Calculated properties

GGA-PBEsol gives the palladium tin fluoride PdSnF6 (R-3) (+0.75% isotropic strain within the (0001) plane) a calculated Eg of 0.00 eV.
HSE predicts that the magnesium beryllium sulfide Mg2BeS3 (Cc) has a calculated Eg of 4.38 eV.
GGA-PBEsol gives the barium strontium nickel silicide BaSr3Ni4Si4 (I4mm) a calculated Eg of 0.00 eV.
GGA-PBEsol predicts that AgCuScAlS4 (I-4) has a direction-averaged hole mass mh (harmonic mean) of 1.223 m₀, an arithmetic mean of the Voigt and Reuss shear moduli of 14.06 GPa, an E_Hill of 39.79 GPa, a maximum phonon frequency at Γ (simulation cell) of 418.9 1/cm, a ΔE_mix vs. I-42m AgCuAl2S4 and I-42m AgCuSc2S4 of -6.441 meV atom⁻¹ and a ν_VRH of 0.415.